Calculations on Bi2In2Sb2S9 (#12) with rev-vdW-DF2 yield a volume of 24.5 Å³/atom.

Measurements on unstrained Y2O3 (cubic, Ia-3) find a band gap of 5.6 eV. With DFT-HSE06, we obtain for A-type yttrium oxide (ε_[1-100] = -3.6%, uniaxial) a calculated lowest direct bandgap of 6.024 eV, a directional harmonic mean hole mass ⟨1/m_h*⟩⁻¹ of 0.898 mₑ, a strain-induced change in total energy of 5.602 meV/atom and a longitudinal stress in uniaxial tension (+) or compression (−) of -3.981 GPa.

Calculations on Ba2Ru4As3P (#38) with WC (remark: doubtful: it includes the strain energy of another functional's geometry) yield a heat of formation of -0.75 eV atom⁻¹.

With DFT-PBEsol, we obtain for Ti3Co5Al4 (#25) a d_max from Al to its first coordination shell of 3.212 Å.